CaClEuN (space group R3m, no. 160) by HSE06 hybrid DFT => calculated minimum vertical gap between the valence and conduction bands 1.41 eV
Ca2P2Zn (space group P6_3/mmc, no. 194) by r2SCAN meta-GGA => absolute value of the nuclear quadrupole coupling constant of zinc 29.0 MHz, highest NQR transition frequency for Zn 8.71 MHz
Br8CeInK2 (space group P2/m, no. 10) by r²SCAN+U => energy above the convex hull 72 meV atom⁻¹, density ρ 3.62 g/cm^3
AgMg4PdPt2 (space group R-3m, no. 166) by r2SCAN meta-GGA => modulus of elasticity in shear 31.0 GPa, Young's modulus E 84.8 GPa, Poisson's ratio (μ) 0.37, density ρ 9.06 g/cm^3, K 108 GPa, A_U 7.1
Br3La6Si7 (space group Pmmn, no. 59) by r2SCAN meta-GGA => ω_p 1.70 eV, root-mean-square Fermi velocity 3.41 ×10⁵ m/s, product of resistivity and mean free path 63.2 ×10⁻¹⁶ Ω m², lowest Drude plasma frequency 0.23 eV, max. plasma freq. 2.63 eV, product of bulk resistivity and mean free path (ρ_0λ) along the optimal axis 27.8 ×10⁻¹⁶ Ω m²
MnRuSe2 (space group P-4m2, no. 115) by r²SCAN+rVV10 => modulus of elasticity in shear 24.6 GPa, Young's modulus E 60.3 GPa, Poisson's ratio (μ) 0.23, density ρ 6.38 g/cm^3, K 31.8 GPa, A_U 2.1
MnSe3Zr (space group P2_1/m, no. 11) by r2SCAN meta-GGA => site-averaged Mn spin moment (incl. induced contributions) 4.92 Bohr magnetons
CuIn3Mg12 (space group P4/mmm, no. 123) by r2SCAN meta-GGA => Cu-3d N(E_F) per eV per Cu atom 0.059, In-5s N(E_F) per eV per In atom 0.053, In-5p N(E_F) per eV per In atom 0.64
ScYZn2 (space group P4/mmm, no. 123) by r2SCAN meta-GGA => interband ε_2 at 3 eV 11, interband ε_2 at 5 eV 5.6
BeH3K (space group P2_1/c, no. 14) by r2SCAN meta-GGA => mean Bader effective charge Q_B of K 0.84 e, mean Bader effective charge Q_B of Be 1.63 e, mean Bader effective charge Q_B of H -0.82 e
Fe8NbTi3 (space group R3m, no. 160) by r2SCAN meta-GGA => ΔE_f -0.2 eV/atom
AgInLa2Se5 (space group Cmc2_1, no. 36) by r²SCAN+rVV10 shifted to the HSE06 gap => calculated absorption onset relative to the band gap 0.33 eV, direct absorption onset at α = 10 μm⁻¹ 2.53 eV, α_dir(589 nm) 3.2 per μm, photovoltaic efficiency limit of a 0.5 μm film from direct optical transitions 21.6 %